Calculated properties

crystal & symmetry & system & functional & remark & ionization energy [eV] \\
\hline
FrScSe2 & P63/mmc & (11-20) surface, 4.0 Å film & vdW-DF2 & - & 4.97 \\
(11-20) rhombohedral SrPdF6 surface & R-3m & 10.9 Å film & HISS & - & 11.26 \\
(010) monoclinic MgBeCd2Te4 surface & Cm & 11.0 Å film & GGA-PBEsol & - & 5.37 \\
(100) orthorhombic ScBiO3 surface & Pnma & 11.7 Å film & r²SCAN & - & 5.73 \\
InGa3AlSb5 & Cm & (010) surface, 4.4 Å film & HSE & - & 5.27 \\
Hf3Ti2S10 & - & sheet & GGA-PBEsol & - & 6.04 \\
CaBiO3 & P21/c & (010) surface, 6.0 Å film & HSE & - & 6.25 \\
(001) orthorhombic CsO4I surface & - & 14.4 Å film & r²SCAN & - & 7.60 \\
(100) monoclinic Pb3Sn2Se2Te3 surface & C2/m & 12.7 Å film & LDA & - & 4.59 \\
(110) cubic Ba2FeBiO6 surface & Fm-3m & 8.7 Å film & GGA-PBEsol & not the ground state & 4.73 \\
(11-20) rhombohedral Y2PtTe surface & R-3m & 6.1 Å film & GGA-PBEsol & - & 3.03 \\
Sc2BiSbTe6 & - & 2D sheet & GGA-PBEsol & doubtful & 5.72 \\
(101) tetragonal ThP2S6 surface & P4_2/m & 11.3 Å film & HSE & - & 7.05 \\
CdAlSbS & R3m & (11-20) surface, 4.3 Å film & HISS & - & 6.14 \\
(010) monoclinic Bi2InO4F surface & C2/m & 3.4 Å film & GGA-PBEsol & - & 6.44 \\
rhombohedral Sn3TeSe8 & R-3m & 2D sheet, 1 layer & r2SCAN+D3(BJ) & - & 5.75 \\
(100) tetragonal HfZrN2O surface & I4mm & 8.0 Å film & r2SCAN+SOC & - & 4.92 \\
(110) monoclinic MgPb4S4Se surface & C2/m & 11.6 Å film & HSE & - & 5.06 \\
(010) monoclinic FrSeO2F surface & P2_1/m & 13.2 Å film & r2SCAN+D3(BJ)-ATM & - & 6.75 \\
(001) monoclinic strontium metavanadate surface & C2/c & 5.6 Å film & vdW-DF2 & - & 8.43 \\
Si2Se & - & neutral Se-on-Si antisite (next to 2 Se and 2 Si) in a sheet, 24-atom cell & BLYP & doubtful & 4.54 \\
ZrSnS4 & - & 2D sheet & r²SCAN & - & 6.99 \\
(11-20) trigonal K2CuIrH6 surface & P-3m1 & 11.3 Å film & vdW-DF3-opt1 & - & 3.60 \\
(001) orthorhombic calcium zirconium trioxide surface & - & 8.3 Å film & vdW-DF2 & - & 6.03 \\